First-principles data

[r2SCAN+rVV10] freestanding (10-10)-oriented film of wurtzite ZnO (P63mc, 6 cation layers thick), (2×1) cell, peroxide-type oxygen coverage of 1 added O per 34 Å² on each side (remark: not checked against measurements; the k-mesh can miss a band edge): mean electron affinity χ of the two faces, referenced to the bulk conduction band minimum = 6.02 eV
[r2SCAN+rVV10] monoclinic (P21/c) HfO2 with Al on 6.25% of the cation sites and compensating vacancies on 1.56% of the O sites, with the dopants filling adjacent cation planes in turn, normal to the polar phase's c axis, stress-free, Hf30Al2O63 cell (remark: not checked against measurements): smallest of the three pseudocubic lattice parameters = 5.083 Å, intermediate edge length of the pseudocubic cell = 5.147 Å, largest of the three pseudocubic cell lengths = 5.269 Å
[DFT-r2SCAN] amorphous form of InGaZnO4, Ga atom (bonded to 4 O; 3.72 Å from the defect) at interstitial H (charge -1; as a hydroxyl; nearest metals Ga at 2.6 Å, Zn at 2.6 Å, Zn at 2.7 Å, In at 3.0 Å and Ga at 3.2 Å) (remark: such values missed their lab check; a learned potential made the glass; it may ionize in a larger cell; metals trap two of the electrons, and in HSE06 such forms are almost never as stable as charge +1; includes a lasting rearrangement of the glass): C_Q(⁷¹Ga) = 22.6 MHz, η_Q = 0.30
[harmonic transition-state theory on RPBE//rev-vdW-DF2] the reaction Rh(cod)(Cp)* + O* → Rh(cyclo[CH2CH2CHCHCH2CHCHCH])(Cp)* + OH* on Rh(111) precovered with 5.1 O per nm², 1.57 nm² cell, cod: 1,5-cyclooctadiene (remark: may be too fast, as any rise to the separated fragments isn't counted): log10 of the forward rate constant in s⁻¹ at 200 °C, per site at unit coverages = 0.2, log10 of the forward rate constant in s⁻¹ at 300 °C, per site at unit coverages = 2.4, log10 of the forward rate constant in s⁻¹ at 400 °C, per site at unit coverages = 3.9
[rev-vdW-DF2] an adlayer of CN on Al/Co-terminated CoAl(110), 0.91 nm² cell (remark: not checked against measurements): average formation energy per adsorbate at a coverage of 1.1 nm⁻², relative to gas-phase CH4, NH3 and H2 = 1.63 eV, average formation energy per adsorbate at a coverage of 2.2 nm⁻², relative to gas-phase CH4, NH3 and H2 = 1.61 eV, average formation energy per adsorbate at a coverage of 3.3 nm⁻², relative to gas-phase CH4, NH3 and H2 = 1.60 eV, average formation energy per adsorbate at a coverage of 4.4 nm⁻², relative to gas-phase CH4, NH3 and H2 = 1.57 eV, average formation energy per adsorbate at a coverage of 5.5 nm⁻², relative to gas-phase CH4, NH3 and H2 = 1.75 eV, average formation energy per adsorbate at a coverage of 6.6 nm⁻², relative to gas-phase CH4, NH3 and H2 = 1.90 eV
[RPBE on r2SCAN+rVV10 geometries] lone silver atom on a free-standing one-layer 1T-ZrS2 membrane with two S vacancies, one in each face and as near each other as possible (remark: not checked against measurements; the empty opening is metastable): ΔE‡ for passage through the sheet, relative to the landing site = 1.55 eV
[PBEsol ΔSCF on HSE06 geometries] (001)Si/SiO2 structure (model no. 4), O atom (bonded to 1 Si at 1.53 Å; 0.0 Å from the defect's centre; 7.5 Å into the amorphous SiO2 from the interface) at an O dangling bond (backed by one Si) (charge -1; 7.5 Å into the amorphous SiO2 from the interface) in a stack (remark: atoms' shifts narrowly missed their lab check; one small model of the interface): O 1s XPS peak shift toward higher binding energy from the average position inside the amorphous SiO2 before the defect is introduced = -5.21 eV, initial-state O 1s CLS vs. the mean line of the defect-free a-SiO2 interior = -4.68 eV, O 1s final-state shift, referenced to the mean peak position in the interior of the pristine amorphous SiO2 = -0.53 eV
[r2SCAN ΔSCF on r2SCAN+rVV10 geometries] amorphous Al2O3 with 7.2 F atoms/nm², surface F atom (bonded to Al, and to Al of the adsorbate; 0.4 Å above the adsorbate-free surface's top heavy atom) beside intact adsorbed AlCl3, coverage = 0.90/nm2 (remark: its lab check passed, but had no case like this; one small patch, and a learned potential made the glass; the surface is metastable, as it has a lower form; a bond of the surface opens): F 1s XPS peak position on a binding-energy scale zeroed at the adsorbate-free surface's vacuum level and calibrated with one measured line = 693.86 eV
[DFT-r2SCAN] Si DB backed by three N atoms near the interface of Si3N4 with the polar faces of GaN, 5.1 Å deep in a-Si3N4 on N-face GaN (000-1), interface 2 (remark: one site in one model; the glass itself may hold the carrier; the same calculation in HSE06 missed its lab check): E(+1/0) − E_V, with E_V of GaN = 0.97 eV
[DFT-r2SCAN] GaAs, Mg_i center, charge state +2: Mg-As bond length (4 nearest As atoms) = 2.54 Å, radial force constant k_r between Mg and each of its 4 nearest As neighbours = 4.4 eV/Å², Mg-Ga bond length (6 nearest Ga atoms) = 2.96 Å, radial force constant k_r between Mg and each of its 6 nearest Ga neighbours = 1.7 eV/Å²
[CCSD(T)//PBE0-D3(BJ)] gas-phase reaction SeHBr → SeH + Br: BDE_298 = 201.1 kJ mol⁻¹
[DFT-PBEsol] monoclinic (P21/c) HfO2 with Nd on 18.8% of the cation sites and compensating vacancies on 4.69% of the O sites, stress-free, one quasi-random Hf26Nd6O61 cell: average low-frequency dielectric constant at constant strain = 19.2, smallest eigenvalue of the static ε_r tensor at zero strain change = 16.9, median principal value of the static relative permittivity tensor, constant strain = 19.3, maximum principal static dielectric constant, strain-clamped = 21.4